Relaxed structures from a DFT study of these cases:
- bulk tetragonal (P4mm) PbZr0.5Ti0.5O3; ordered alloy, stress-free
- bulk CsCl-type RhAl; stress-free
- a shorted capacitor of tetragonal (P4mm) PbZr0.5Ti0.5O3 (001) between Rh-ended RhAl(001) electrodes; 17 cation planes thick, ending in (Zr,Ti)O2, ordered alloy, CsCl-type RhAl strained to fit the film, abrupt single-domain model

They can include metastable forms, forms that only their symmetry keeps from distorting, and reference structures, such as a clean host or a free molecule. Many lattices were held, and may come from another functional. Learned potentials proposed many of the starting structures, and made any amorphous part.

A periodic stack of film and electrode (12 Al, 52 O, 16 Pb, 16 Rh, 9 Ti and 9 Zr atoms), relaxed in r2SCAN+rVV10 with its third lattice vector free:
114
Lattice="5.6398 0 0 0 5.6398 0 -2.8199 2.8199 46.9956" pbc="T T T"
O 1.363 1.457 1.614
O 4.277 1.457 1.614
O 1.363 4.183 1.614
O 4.277 4.183 1.614
Zr 2.82 5.64 1.897
Ti 0 2.82 1.96
O 0 2.82 3.737
O 2.82 5.64 3.899
Pb 2.82 2.82 4.229
Pb 0 5.64 4.229
O 1.362 1.458 5.837
O 4.278 1.458 5.837
O 1.362 4.181 5.837
O 4.278 4.181 5.837
Zr 2.82 5.64 6.108
Ti 0 2.82 6.186
O 0 2.82 7.96
O 2.82 5.64 8.119
Pb 2.82 2.82 8.451
Pb 0 5.64 8.451
O 1.362 1.458 10.059
O 4.278 1.458 10.059
O 1.362 4.181 10.059
O 4.278 4.181 10.059
Zr 2.82 5.64 10.327
Ti 0 2.82 10.409
O 0 2.82 12.182
O 2.82 5.64 12.339
Pb 2.82 2.82 12.673
Pb 0 5.64 12.673
O 1.362 1.458 14.28
O 4.278 1.458 14.28
O 1.362 4.181 14.28
O 4.278 4.181 14.28
Zr 2.82 5.64 14.548
Ti 0 2.82 14.631
O 0 2.82 16.404
O 2.82 5.64 16.561
Pb 2.82 2.82 16.895
Pb 0 5.64 16.895
O 1.362 1.458 18.502
O 4.278 1.458 18.502
O 1.362 4.181 18.502
O 4.278 4.181 18.502
Zr 2.82 5.64 18.77
Ti 0 2.82 18.853
O 0 2.82 20.626
O 2.82 5.64 20.783
Pb 2.82 2.82 21.117
Pb 0 5.64 21.117
O -1.362 1.458 22.724
O 1.362 1.458 22.724
O -1.362 4.181 22.724
O 1.362 4.181 22.724
Zr 2.82 5.64 22.99
Ti 0 2.82 23.076
O 0 2.82 24.848
O 2.82 5.64 25.003
Pb 2.82 2.82 25.336
Pb 0 5.64 25.336
O -1.357 4.177 26.941
O 1.357 4.177 26.941
O -1.357 7.103 26.941
O 1.357 7.103 26.941
Zr 2.82 5.64 27.206
Ti 0 2.82 27.3
O 0 2.82 29.093
O 2.82 5.64 29.204
Pb 2.82 2.82 29.524
Pb 0 5.64 29.524
O -1.36 4.18 31.064
O 1.36 4.18 31.064
O -1.36 7.1 31.064
O 1.36 7.1 31.064
Ti 0 2.82 31.369
Zr 2.82 5.64 31.386
Rh -1.394 4.213 33.266
Rh 1.394 4.213 33.266
Rh -1.394 7.066 33.266
Rh 1.394 7.066 33.266
Al 2.82 2.82 34.684
Al 0 5.64 34.684
Al 2.82 5.64 34.704
Al 0 2.82 34.754
Rh -1.412 4.232 36.284
Rh 1.412 4.232 36.284
Rh -1.412 7.047 36.284
Rh 1.412 7.047 36.284
Al 0 2.82 37.82
Al 2.82 2.82 37.823
Al 0 5.64 37.823
Al 2.82 5.64 37.831
Rh -1.407 4.227 39.354
Rh 1.407 4.227 39.354
Rh -1.407 7.053 39.354
Rh 1.407 7.053 39.354
Al 2.82 2.82 40.943
Al 0 5.64 40.943
Al 2.82 5.64 40.9
Al 0 2.82 40.954
Rh -1.423 4.242 42.374
Rh 1.423 4.242 42.374
Rh -1.423 7.037 42.374
Rh 1.423 7.037 42.374
O -1.464 4.284 44.445
O 1.464 4.284 44.445
O -1.464 6.996 44.445
O 1.464 6.996 44.445
Zr 0 2.82 44.689
Ti 2.82 5.64 44.81
O 2.82 5.64 46.578
O 0 2.82 46.663
Pb -2.82 2.82 46.988
Pb 0 5.64 46.988
